Simulation summary

According to r²SCAN, amorphous Si92Al8 oxynitride with 74% N (remark: a learned potential made the glass) has a static dielectric constant of 7.860. According to r²SCAN, amorphous Si53Ca39B8 oxynitride with 43% N (remark: a learned potential made the glass) has a static dielectric constant of 10.062. According to r²SCAN, amorphous 28.2Al2O3·38.5ZnO·33.3HfO2 (remark: a learned potential made the glass) has a static dielectric constant of 12.703. According to r²SCAN, amorphous In12Ge8Te80 (remark: a learned potential made the glass) has a static dielectric constant of 33.985. At the r²SCAN level, amorphous Si78C22 (at.%, 2.298 g/cm3) (remark: a learned potential made the glass) shows a static dielectric constant of 17.527. At the r²SCAN level, amorphous Si0.88Zr0.12O0.286N1.143 (remark: a learned potential made the glass) shows a static dielectric constant of 9.300. At the r²SCAN level, amorphous (In2O3)0.406(ZnO)0.496(Ga2O3)0.098 (remark: a learned potential made the glass) shows a static dielectric constant of 16.235. At the r²SCAN level, amorphous 48.1Al2O3·51.9SiO2 (remark: a learned potential made the glass) shows a static dielectric constant of 6.867. According to r²SCAN, amorphous (SnO2)0.71(SiO2)0.29 (remark: a learned potential made the glass) has a static dielectric constant of 11.074. According to r²SCAN, amorphous 85.1ZrO2·11.5La2O3·3.4Y2O3 (remark: a learned potential made the glass) has a static dielectric constant of 23.832. According to r²SCAN, amorphous 57.8HfO2·35.3SiO2·7Al2O3 (remark: a learned potential made the glass) has a static dielectric constant of 10.355. According to r²SCAN, amorphous 47.9Al2O3·34.7HfO2·17.4Nb2O5 (remark: a learned potential made the glass) has a static dielectric constant of 13.572. At the r²SCAN level, amorphous Al0.78Ca0.14Sr0.08O0.739N0.434 (remark: a learned potential made the glass) shows a static dielectric constant of 10.322. According to r²SCAN, amorphous 7.3Bi2O3·4.5Al2O3·88.3TeO2 (remark: a learned potential made the glass) has a static dielectric constant of 24.401. At the r²SCAN level, amorphous Ge25Sb21Se54 (remark: a learned potential made the glass) shows a static dielectric constant of 21.350. According to r²SCAN, amorphous Si0.71Al0.16B0.13O1.067N0.525 (remark: a learned potential made the glass) has a static dielectric constant of 5.915. According to r²SCAN, amorphous 77Al2O3·23HfO2 (remark: a learned potential made the glass) has a static dielectric constant of 9.719. According to r²SCAN, amorphous Si0.7Al0.22Ba0.08O0.831N0.653 (remark: a learned potential made the glass) has a static dielectric constant of 7.977. According to r²SCAN, amorphous Si41B23Ca19Al17 oxide (remark: a learned potential made the glass) has a static dielectric constant of 5.683. At the r²SCAN level, amorphous 94.7HfO2·5.3Al2O3 (remark: a learned potential made the glass) shows a static dielectric constant of 17.763. At the r²SCAN level, amorphous 29.3Y2O3·32.7HfO2·31.3ZrO2·6.8Al2O3 (remark: a learned potential made the glass) shows a static dielectric constant of 20.920. According to r²SCAN, amorphous Ag18Ge17Sb17Se48 (remark: a learned potential made the glass) has a static dielectric constant of 21.325. At the r²SCAN level, amorphous Ge43Te33Se24 (remark: a learned potential made the glass) shows a static dielectric constant of 21.124. According to r²SCAN, amorphous (In2O3)0.333(Ga2O3)0.254(SnO2)0.413 (remark: a learned potential made the glass) has a static dielectric constant of 15.011.